compound  symmetry  theory  result  observed
Ta2Nb3N5  P-6m2, hexagonal  PET-OMat-S (machine-learned potential)  G_VRH 215.3 GPa; Young's modulus (Voigt–Reuss–Hill average) 529.9 GPa; single-crystal elastic constant C11 604.8 GPa; single-crystal elastic constant C12 188.2 GPa; single-crystal elastic constant C13 152.2 GPa; single-crystal elastic constant C33 764.1 GPa  -
Ca2CdIBr5  Cm, monoclinic  SevenNet-l3i5+D3(BJ) (machine-learned potential)  G_VRH 7.15 GPa; Young's modulus (Voigt–Reuss–Hill average) 18.44 GPa; maximum zone-centre vibrational frequency of the computational cell 219.3 1/cm; mixing energy relative to Ca2CdI6 and Ca2CdBr6 in the C2/m structure -6.738 meV atom⁻¹; Hill-averaged Poisson ratio 0.289  -
CaAs2O6  C2/m, monoclinic  PET-MAD-S 1.6 (machine-learned potential)  G_VRH 27.03 GPa; Young's modulus (Voigt–Reuss–Hill average) 64.60 GPa; Hill-averaged Poisson ratio 0.195; longitudinal wave speed cL in a polycrystal 4.437 km/s; polycrystalline transverse sound velocity 2.731 km/s; elastic Debye temperature θD 367.4 K  -
KCdSb  P63/mmc  PBEsol  G_VRH 16.36 GPa; Young's modulus (Voigt–Reuss–Hill average) 40.06 GPa; single-crystal elastic constant C11 81.03 GPa; single-crystal elastic constant C12 30.74 GPa; single-crystal elastic constant C13 8.81 GPa; single-crystal elastic constant C33 19.51 GPa  -
YAu2Ga3  P6/mmm  PET-MAD-S 1.6 (machine-learned potential)  G_VRH 18.74 GPa; Young's modulus (Voigt–Reuss–Hill average) 52.84 GPa; single-crystal elastic constant C11 128.4 GPa; single-crystal elastic constant C12 80.30 GPa; single-crystal elastic constant C13 79.30 GPa; single-crystal elastic constant C33 147.6 GPa  -
InIBr2  Cm  MACE-MPA-0+D3(BJ) (machine-learned potential)  G_VRH 5.83 GPa; Young's modulus (Voigt–Reuss–Hill average) 14.67 GPa; maximum zone-centre vibrational frequency of the computational cell 184.6 1/cm; Hill-averaged Poisson ratio 0.258  -
V2PtC  R3m, rhombohedral  PET-OMat-S (machine-learned potential)  G_VRH 104.3 GPa; Young's modulus (Voigt–Reuss–Hill average) 270.8 GPa; single-crystal elastic constant C11 377.7 GPa; single-crystal elastic constant C12 130.1 GPa; single-crystal elastic constant C13 149.5 GPa; single-crystal elastic constant C33 399.1 GPa  -
CaSnTe2  P4/mmm  SevenNet-l3i5 (machine-learned potential)  G_VRH 17.83 GPa; Young's modulus (Voigt–Reuss–Hill average) 45.34 GPa; single-crystal elastic constant C11 56.77 GPa; single-crystal elastic constant C12 32.16 GPa; single-crystal elastic constant C13 9.78 GPa; single-crystal elastic constant C33 80.27 GPa  -
Ca2Mn2Rh2As3P  C2, monoclinic  PET-OMat-S (machine-learned potential)  G_VRH 45.84 GPa; Young's modulus (Voigt–Reuss–Hill average) 114.4 GPa; maximum zone-centre vibrational frequency of the computational cell 375.5 1/cm; mixing energy relative to CaMnRhP2 and CaMnRhAs2 in the I-4m2 structure 3.429 meV atom⁻¹; Hill-averaged Poisson ratio 0.248; longitudinal wave speed cL in a polycrystal 4.663 km/s  -
NaMgTeI  P3m1, trigonal  PET-OMAD-S (machine-learned potential)  G_VRH 9.29 GPa; Young's modulus (Voigt–Reuss–Hill average) 24.44 GPa; single-crystal elastic constant C11 38.46 GPa; single-crystal elastic constant C12 14.83 GPa; single-crystal elastic constant C13 13.15 GPa; single-crystal elastic constant C33 39.15 GPa  -
CdZn3Se2STe  Cm, monoclinic  Stillinger-Weber (force field)  G_VRH 31.99 GPa; Young's modulus (Voigt–Reuss–Hill average) 83.14 GPa; Hill-averaged Poisson ratio 0.299; longitudinal wave speed cL in a polycrystal 4.605 km/s; polycrystalline transverse sound velocity 2.464 km/s; elastic Debye temperature θD 281.5 K  -
Hf2Ti2CN3  Pmmm, orthorhombic  PET-MAD-S 1.6 (machine-learned potential)  G_VRH 159.2 GPa; Young's modulus (Voigt–Reuss–Hill average) 392.9 GPa; Hill-averaged Poisson ratio 0.234; longitudinal wave speed cL in a polycrystal 6.881 km/s; polycrystalline transverse sound velocity 4.054 km/s; elastic Debye temperature θD 604.0 K  -
ZnLaSn  I4/mmm  PBEsol  G_VRH 32.90 GPa; Young's modulus (Voigt–Reuss–Hill average) 83.83 GPa; single-crystal elastic constant C11 106.0 GPa; single-crystal elastic constant C12 56.73 GPa; single-crystal elastic constant C13 26.80 GPa; single-crystal elastic constant C33 124.4 GPa  -
HgAsP  R3m, rhombohedral  PBEsol  G_VRH 12.52 GPa; Young's modulus (Voigt–Reuss–Hill average) 32.28 GPa; single-crystal elastic constant C11 91.82 GPa; single-crystal elastic constant C12 22.71 GPa; single-crystal elastic constant C13 14.56 GPa; single-crystal elastic constant C33 17.32 GPa  -
pyrite-type germanium dioxide  -  PET-OMAD-S (machine-learned potential)  G_VRH 150.9 GPa; Young's modulus (Voigt–Reuss–Hill average) 379.1 GPa; single-crystal elastic constant C11 456.0 GPa; single-crystal elastic constant C12 161.1 GPa; single-crystal elastic constant C44 153.2 GPa; Hill-averaged Poisson ratio 0.256  GeO2 (amorphous): Young's modulus 43 GPa; GeO2 (amorphous, vitreous): Poisson's ratio 0.197 (298 K); GeO2 (rutile structure, P42/mnm): shear modulus 150.8 GPa (298 K, isotropic average)
zirconium germanate  Pmn2_1, orthorhombic  PET-OMat-S (machine-learned potential)  G_VRH 102.5 GPa; Young's modulus (Voigt–Reuss–Hill average) 262.0 GPa; Hill-averaged Poisson ratio 0.278; longitudinal wave speed cL in a polycrystal 7.772 km/s; polycrystalline transverse sound velocity 4.309 km/s; elastic Debye temperature θD 634.6 K  -